Crystal; Theory; Remark; Result
LaTaO4(001)/GdTaO4(001) stack; r2SCAN+rVV10; -; "work of separation 1.28 J/m²; shortest distance across 2.09 Å; interface dipole -1.07 eV"
TiSe2(0001)/BaTe(100) stack; r2SCAN+rVV10; this method failed a lab check: work of separation; work of separation 0.410 J/m²
SrSe(100)/Mg2Ge(110) stack; r2SCAN+rVV10; -; "work of separation 0.872 J/m²; shortest distance across 2.83 Å; interface dipole -1.74 eV"
RbCl(110)/cubic La2O3(110) stack; r2SCAN+rVV10; -; "work of separation 0.417 J/m²; shortest distance across 2.81 Å; interface dipole 0.269 eV"
hexagonal GaN(11-20)/Si(100) stack; r2SCAN+rVV10; -; "work of separation 2.19 J/m²; shortest distance across 1.80 Å; interface dipole -0.801 eV"
cubic ZnS(110)/GdTaO4(010) stack; r2SCAN+rVV10; -; "work of separation 0.579 J/m²; shortest distance across 2.06 Å; interface dipole 0.600 eV"
ScPd3(111)/AlN(11-20) stack; r2SCAN+rVV10; this method failed a lab check: work of separation; work of separation 2.23 J/m²
hexagonal BN(0001)/Ge(111) stack; r2SCAN+rVV10; -; "work of separation 0.325 J/m²; shortest distance across 3.18 Å; interface dipole -0.558 eV"
V8N(100)/cubic ZrO2(110) stack; r2SCAN+rVV10; this method failed a lab check: work of separation; work of separation 2.64 J/m²
MgI2(0001)/Rb2PtS2(011) stack; r2SCAN+rVV10; -; "work of separation 0.215 J/m²; shortest distance across 3.59 Å; interface dipole 0.214 eV"
Na3PaF8(110)/CuGaSe2(110) stack; r2SCAN+rVV10; -; "work of separation 0.390 J/m²; shortest distance across 1.97 Å; interface dipole -1.49 eV"
Pt(111)/hexagonal MoS2(0001) stack; r2SCAN+rVV10; this method failed a lab check: work of separation; work of separation 1.04 J/m²